When F8Sr2Zr (I-42m) is calculated with r2SCAN, the electron effective mass m_n* (density of states) is 5.7 m_0, the effective density of states in the conduction band at 300 K is 3.5e+20 per cm³, the energy of the next conduction band above the lowest one is 0.53 eV, the effective hole mass is 7.2 m_0, the hole density-of-states effective mass is 16 m_0 and the hole effective density of states (Nv) at 300 K is 1.6e+21 per cm³.
When Ga2O7RaSb2 (R32) is calculated with r2SCAN, the electron effective mass m_n* (density of states) is 3.6 m_0, the effective density of states in the conduction band at 300 K is 1.7e+20 per cm³, the energy of the next conduction band above the lowest one is 0.98 eV, the effective hole mass is 1.9 m_0, the hole density-of-states effective mass is 2.0 m_0 and the hole effective density of states (Nv) at 300 K is 6.9e+19 per cm³.